First-principles data

crystal, system, functional, remark, s-channel spin population in the atom's projector augmented-wave sphere [electrons], spin-up minus spin-down p occupancy of the atom's PAW sphere [electrons]
InGaZnO₄ in the amorphous state, "O atom (neighbours Ga at 1.86 Å (which has 4 O), Zn at 1.99 Å (4 O), Zn at 2.03 Å (4 O), In at 2.34 Å (6 O); 2.31 Å from the defect) at interstitial H (charge 0; as H on metal; nearest metals Zn at 1.7 Å, In at 1.9 Å, Ga at 2.8 Å, Zn at 2.8 Å and In at 2.9 Å)", HSE06 on r²SCAN geometries, a learned potential made the glass; the structure isn't a minimum in HSE06; this form is never the stable one in HSE06, 0.005, 0.139